trigonal Na<sub>2</sub>TiCl<sub>6</sub> (sodium hexachlorotitanate) (P-3m1), temperature: 300 by Boltzmann equation in r2SCAN+U+rVV10 -> mean lattice thermal conductivity in r2SCAN+U with dispersion forces at 300 K 0.94 W/(m K), lattice thermal conductivity in its worst direction at 300 K by the Boltzmann equation in r2SCAN+U 0.89 W/(m K), ratio of the best direction's lattice thermal conductivity to the worst's at 300 K by the Boltzmann equation in r2SCAN+U 1.08, mean width of the phonons, as a share of their frequency, at 300 K by the Boltzmann equation in r2SCAN+U 6.90 %, share of the lattice thermal conductivity that is tunnelling between modes at 300 K by the Boltzmann equation in r2SCAN+U 45.00 %